| compound | symmetry | case | theory | remark | result |
|---|---|---|---|---|---|
| ordered Sr0.5Ca0.5Bi3 | P4/mmm | - | DFT (r2SCAN) | doubtful | density of states N(E) averaged over approximately EF ± 0.4 eV 0.529 states/eV per atom |
| Ta2TiCr3P3 | Amm2 | - | hybrid DFT (HSE06) | - | density of states N(E) averaged over approximately EF ± 0.4 eV 0.215 states/eV per atom |
| PtSeTe | P3m1 | - | optPBE-vdW | - | density of states N(E) averaged over approximately EF ± 0.4 eV 0.365 states/eV per atom |
| Ag2SnSbTe4 | P2/m | Bi(Sb) defect, 1 in 4 | DFT (PBEsol) | - | density of states N(E) averaged over approximately EF ± 0.4 eV 0.330 states/eV per atom |
| φ-AgIn2 | I4/mcm | W substituting for Ag, 1 in 8 | DFT (r2SCAN) | - | density of states N(E) averaged over approximately EF ± 0.4 eV 0.477 states/eV per atom |
| ordered In3Se3.5S0.5 | C2/m | close pair | rVV10 | - | density of states N(E) averaged over approximately EF ± 0.4 eV 0.207 states/eV per atom; defect pairing energy (negative when pairing is favourable) -0.005 eV |
| Ti3NbC2N2 | R3m | S(C) defect (next to 6 Ti), 1 in 8 | BEEF-vdW | - | density of states N(E) averaged over approximately EF ± 0.4 eV 0.381 states/eV per atom |
| Ca4IrCu | C2/c | - | hybrid DFT (HSE06) | - | density of states N(E) averaged over approximately EF ± 0.4 eV 0.430 states/eV per atom |
| PdAg3 | P63/mmc | Pt(Ag) defect, 1 in 18 | DFT (PBEsol) | - | density of states N(E) averaged over approximately EF ± 0.4 eV 0.340 states/eV per atom |
| Zr2TiNb3N6 | P3m1 | neutral V(Zr) defect (site 2 of 2), 48-atom cell | DFT (PBEsol) | - | density of states N(E) averaged over approximately EF ± 0.4 eV 0.363 states/eV per atom |
| Mg2ScZn | F-43m | - | DFT (r2SCAN) | - | density of states N(E) averaged over approximately EF ± 0.4 eV 0.399 states/eV per atom |
| Sr2Mg4Sn3Bi | P-4m2 | neutral V(Sn) defect (5-fold site), 30-atom cell | hybrid DFT (HSE06) | doubtful | density of states N(E) averaged over approximately EF ± 0.4 eV 0.257 states/eV per atom |